Computed values

Formula & Symmetry & Case & Theory & Remark & Result \\
\hline
sodium metaniobate & P4mm & applied [001]–[110] shear of +5.4% & r2SCAN meta-GGA & - & E(ε) − E(0) 5.516 meV atom⁻¹; shear component of the stress tensor 3.011 GPa \\
LiAgAlInS4 & I-4 & applied [001]–[100] shear of +1.5% & PET-OMat-S+D3(BJ) (machine-learned potential) & - & E(ε) − E(0) 0.383 meV atom⁻¹; shear component of the stress tensor 0.386 GPa \\
SrV2MoO8 & C2/m & under biaxial strain of -0.75% in the (010) plane & MACE-MPA-0 (machine-learned potential) & - & E(ε) − E(0) 0.571 meV atom⁻¹; average in-plane stress (σxx + σyy)/2 (tensile > 0) -0.769 GPa \\
Mg2SnCdSe4 & C2/m & +1.5% biaxial strain in the (010) plane & PET-MAD-S 1.6 (machine-learned potential) & - & E(ε) − E(0) 3.621 meV atom⁻¹; average in-plane stress (σxx + σyy)/2 (tensile > 0) 1.675 GPa \\
cubic potassium metatantalate & - & under biaxial strain of +1% in the (110) plane & r²SCAN-L & - & E(ε) − E(0) 2.825 meV atom⁻¹; average in-plane stress (σxx + σyy)/2 (tensile > 0) 3.921 GPa \\
Hf2VIn & P4/mmm & under biaxial strain of -0.5% in the (001) plane & MACE-MPA-0 (machine-learned potential) & - & E(ε) − E(0) 0.456 meV atom⁻¹; average in-plane stress (σxx + σyy)/2 (tensile > 0) -0.713 GPa \\
ordered Si0.5Sn0.5 & P6_3mc & under biaxial strain of +3% in the (0001) plane & r2SCAN meta-GGA & - & E(ε) − E(0) 22.20 meV atom⁻¹; average in-plane stress (σxx + σyy)/2 (tensile > 0) 4.091 GPa \\
ordered Sn0.5Ge0.5Se & C2/m & +2% [0001] uniaxial strain, lateral dimensions fixed & PET-MAD-S 1.6 (machine-learned potential) & - & E(ε) − E(0) 2.592 meV atom⁻¹; uniaxial tensile stress (negative in compression) 1.656 GPa \\
In3GaTe4 & - & sheet, +1.5% uniaxial strain along a shortest lattice vector & PET-OMAD-S (machine-learned potential) & - & E(ε) − E(0) 1.079 meV atom⁻¹; uniaxial stress (tension positive) 0.583 N/m \\
Rh4CuAl5 & P4/mmm & (001)-plane biaxial strain: +2.4%, cell clamped out of plane & PET-OMat-S (machine-learned potential) & - & E(ε) − E(0) 17.15 meV atom⁻¹; average in-plane stress (σxx + σyy)/2 (tensile > 0) 7.998 GPa \\
La2NiO4 & I4/mmm & +4.5% uniaxial strain along [001], other dimensions held & DFT (PBEsol) & not the ground state; doubtful: two programs disagree under PBEsol & E(ε) − E(0) 17.95 meV atom⁻¹ \\
NiAuSn8 & C222 & under biaxial strain of -3% in the (001) plane & DFT (PBEsol) & doubtful & E(ε) − E(0) 21.23 meV atom⁻¹ \\